DFT results

Crystal; System; Theory; Remark; Hydrogen binding energy (positive when bound, relative to the free atom) for E_F at the top of the valence band of amorphous HfO₂ [eV]; Binding energy E_b referenced to an isolated H atom, positive for a bound state, for the Fermi level at the middle of the amorphous HfO₂ band gap [eV]
an O vacancy with added H near the interface of amorphous HfO2 on amorphous Al2O3; 5.5 Å into the amorphous HfO2 from interface 1; r2SCAN; "one site in one model; a lower structure may be missing; the passivant doesn't stay bonded at the defect; includes a wider rearrangement of the stack; an unsure charge correction; not checked against measurements"; 4.80; 2.58